Bi2In4Se9 in P-1 by r2SCAN+D3(BJ) (remark: doubtful) => mh* (harmonic average over directions) 0.503 mₑ
AlGa7Te2Se6 in P3m1 by mBEEF => mh* (harmonic average over directions) 0.328 mₑ
SrHfGe2O6 in F-43m by LDA (remark: doubtful) => mh* (harmonic average over directions) 1.289 mₑ
WBi2O6 in Aea2, -4.5% (001) biaxial strain by PBEsol (remark: doubtful) => mh* (harmonic average over directions) 2.781 mₑ
SnAl2O4 in Cmcm by PBEsol => mh* (harmonic average over directions) 0.632 mₑ
TlC4O2F2 in P-1, -1.5% [010] uniaxial strain by r²SCAN => mh* (harmonic average over directions) 2.760 mₑ, strain energy Es 0.250 meV per atom, uniaxial stress (+ tensile, − compressive) -0.270 GPa
Na2Li2ZrS2O2 in C2/m by PBEsol => mh* (harmonic average over directions) 0.633 mₑ
α-Al2SrO4 by PBEsol => mh* (harmonic average over directions) 3.913 mₑ
Ag2HfSO6 in Fm-3m by LAK (remark: doubtful) => mh* (harmonic average over directions) 3.223 mₑ
LiScO2 in P63/mmc by AM05 => mh* (harmonic average over directions) 1.129 mₑ
AuS2Cl in C2221, -1% [100] uniaxial strain by TASK => mh* (harmonic average over directions) 1.491 mₑ
CdB2O4 in Cccm by r2SCAN-L (remark: doubtful) => mh* (harmonic average over directions) 1.845 mₑ
Li5HF4 in R-3m by r²SCAN => mh* (harmonic average over directions) 1.575 mₑ
Mg2Pb5S5Se2 in Cm, -2% uniaxial strain along [010] by PBEsol (remark: doubtful: the gap is so narrow that the bands may be inverted) => mh* (harmonic average over directions) 0.270 mₑ
C10H14O4Pt in P-1, under 3 GPa by HSE06 (remark: doubtful) => mh* (harmonic average over directions) 1.356 mₑ
Au2GeSe3 in Cmc21, -0.75% (100) biaxial strain by rev-vdW-DF2 => mh* (harmonic average over directions) 0.768 mₑ, strain energy Es 0.397 meV per atom, average in-plane stress (tensile positive) -0.304 GPa